DFT results

Compound  Space group  Method  Result
Ca2C3  Fdd2, no. 43  r2SCAN shifted to the HSE06 gap  long-wavelength refractive index 2.56; optical dielectric constant 6.57; n at 589 nm 3.27; optical birefringence (λ → ∞) 1.026; 589 nm birefringence 2.150; optical absorption edge at 1 μm⁻¹ (direct transitions only) 1.91 eV
K9Eu3Si12O32F2  P-1, no. 2  r2SCAN shifted to the HSE06 gap  long-wavelength refractive index 1.51; optical dielectric constant 2.28; n at 589 nm 1.52; optical birefringence (λ → ∞) 0.018; 589 nm birefringence 0.020; Vd 72
VBr2·2H2O  C2/m  r2SCAN+U+rVV10 shifted to the HSE06 gap  long-wavelength refractive index 1.74; optical dielectric constant 3.04; n at 589 nm 1.77; optical birefringence (λ → ∞) 0.121; 589 nm birefringence 0.132; Vd 39
Li4FeNbO6  C2  r2SCAN+U shifted to the HSE06 gap  long-wavelength refractive index 2.03; optical dielectric constant 4.13; n at 589 nm 2.09; optical birefringence (λ → ∞) 0.105; 589 nm birefringence 0.121; Vd 24
AgSeS5  P-1, no. 2  r2SCAN+rVV10 shifted to the HSE06 gap  long-wavelength refractive index 3.15; optical dielectric constant 9.94; n at 589 nm 2.24; optical birefringence (λ → ∞) 1.272; 589 nm birefringence 1.226; optical absorption edge at 1 μm⁻¹ (direct transitions only) 0.93 eV
K8OI3Br3  R-3m  r2SCAN+rVV10 shifted to the HSE06 gap  long-wavelength refractive index 1.60; optical dielectric constant 2.57; n at 589 nm 1.63; optical birefringence (λ → ∞) 0.007; 589 nm birefringence 0.008; Vd 28
C12H22Cl2MgN10O6  P-1  r2SCAN+rVV10 shifted to the HSE06 gap  long-wavelength refractive index 1.71; optical dielectric constant 2.92; n at 589 nm 1.75; optical birefringence (λ → ∞) 0.373; 589 nm birefringence 0.428; Vd 22
Sr2InAlS5  Cmc21, no. 36  r2SCAN shifted to the HSE06 gap  long-wavelength refractive index 2.28; optical dielectric constant 5.18; n at 589 nm 2.38; optical birefringence (λ → ∞) 0.030; 589 nm birefringence 0.029; Vd 16
tetragonal BiOI  P4/nmm  r2SCAN+rVV10 shifted to the HSE06 gap  long-wavelength refractive index 2.64; optical dielectric constant 6.98; n at 589 nm 2.85; optical birefringence (λ → ∞) 0.227; 589 nm birefringence 0.292; optical absorption edge at 1 μm⁻¹ (direct transitions only) 2.86 eV
CeY2UO8  Pmmm  r2SCAN shifted to the HSE06 gap  long-wavelength refractive index 2.32; optical dielectric constant 5.36; n at 589 nm 2.43; optical birefringence (λ → ∞) 0.079; 589 nm birefringence 0.110; Vd 14
K2CuPu3O12  C2/m, no. 12  r2SCAN shifted to the HSE06 gap  long-wavelength refractive index 2.25; optical dielectric constant 5.06; n at 589 nm 2.53; optical birefringence (λ → ∞) 0.176; 589 nm birefringence 0.319; optical absorption edge at 1 μm⁻¹ (direct transitions only) 2.30 eV
LaNpO2I2  P4mm, no. 99  r2SCAN+rVV10 shifted to the HSE06 gap  long-wavelength refractive index 2.11; optical dielectric constant 4.44; n at 589 nm 2.17; optical birefringence (λ → ∞) 0.112; 589 nm birefringence 0.131; Vd 24